DFT results

Formula & Case & Theory & Remark & Quadrupole coupling eQVzz/h of ⁴⁷Ti [MHz] & Field-gradient asymmetry η \\
\hline
rutile (titanium(IV) oxide) & substitutional W impurity at the Ti site (W_Ti), charge 0, spin 1, about Cs symmetry, nucleus: Ti with 6 O at 1.88 to 2.01 Å, 2.89 Å from the atom with the most spin & HSE06 & not checked against measurements & 19.2 & 0.29 \\